LDA predicts that SiTe2 (I4/mcm) (remark: doubtful) has a near-Fermi-level density of states (DOS, window half-width ≈ 0.2 eV) of 0.383 states/eV per atom.

r2SCAN predicts that HfZr4In (Cmmm) has a near-Fermi-level density of states (DOS, window half-width ≈ 0.2 eV) of 1.062 states/eV per atom.

SCAN predicts that Si<sub>2</sub>CGe (Pmc2<sub>1</sub>) (-0.5% biaxial strain in the (100) plane) has a near-Fermi-level density of states (DOS, window half-width ≈ 0.2 eV) of 0.060 states/eV per atom.

MS-B86bl gives Ag<sub>4</sub>SeF<sub>2</sub> (P2/m) a near-Fermi-level density of states (DOS, window half-width ≈ 0.2 eV) of 0.132 states/eV per atom.

LDA predicts that Ti<sub>4</sub>GaC<sub>2</sub>O (P-6m2) has a near-Fermi-level density of states (DOS, window half-width ≈ 0.2 eV) of 0.378 states/eV per atom.

LDA predicts that GaSn (P-6m2) has a near-Fermi-level density of states (DOS, window half-width ≈ 0.2 eV) of 0.481 states/eV per atom.

WC predicts that LaLuP<sub>2</sub> (R-3m) has a near-Fermi-level density of states (DOS, window half-width ≈ 0.2 eV) of 0.128 states/eV per atom.

r2SCAN gives Ba<sub>3</sub>Si<sub>4</sub> (Immm) a near-Fermi-level density of states (DOS, window half-width ≈ 0.2 eV) of 0.504 states/eV per atom.

optB86b-vdW gives CrIrPd<sub>6</sub> (P4/mmm) (remark: doubtful) a near-Fermi-level density of states (DOS, window half-width ≈ 0.2 eV) of 1.406 states/eV per atom, a spin polarization P close to the Fermi level of 20.93 % and a highest spin moment of any atom of 2.965 μ_B.

HSE06 gives Zr<sub>3</sub>SSe<sub>2</sub>Te<sub>3</sub> (P3m1) a near-Fermi-level density of states (DOS, window half-width ≈ 0.2 eV) of 0.128 states/eV per atom.

optB88-vdW predicts that TaRhNi<sub>4</sub> (F-43m) (-2% biaxial strain in the (111) plane) has a near-Fermi-level density of states (DOS, window half-width ≈ 0.2 eV) of 1.064 states/eV per atom.

r2SCAN predicts that Zr<sub>4</sub>CrN<sub>5</sub> (R-3m) (+3.6% uniaxial strain along [0001]) has a near-Fermi-level density of states (DOS, window half-width ≈ 0.2 eV) of 0.275 states/eV per atom, a spin polarization P close to the Fermi level of -21.09 % and a highest spin moment of any atom of 2.520 μ_B.

HSE06 gives Mg<sub>5</sub>PdIn<sub>2</sub> (I4/mmm) (+1% biaxial strain in the (001) plane) (remark: doubtful) a near-Fermi-level density of states (DOS, window half-width ≈ 0.2 eV) of 0.354 states/eV per atom.

rev-vdW-DF2 predicts that Ti<sub>4</sub>N<sub>3</sub> (I4/mmm) has a near-Fermi-level density of states (DOS, window half-width ≈ 0.2 eV) of 0.555 states/eV per atom.

MS-PBEl predicts that ZrMo<sub>2</sub>SiC<sub>4</sub> (P3m1) has a near-Fermi-level density of states (DOS, window half-width ≈ 0.2 eV) of 0.315 states/eV per atom.

SOGGA predicts that IrNi<sub>5</sub>CuAu (Immm) has a near-Fermi-level density of states (DOS, window half-width ≈ 0.2 eV) of 1.486 states/eV per atom, a spin polarization P close to the Fermi level of -29.55 % and a highest spin moment of any atom of 0.312 μ_B.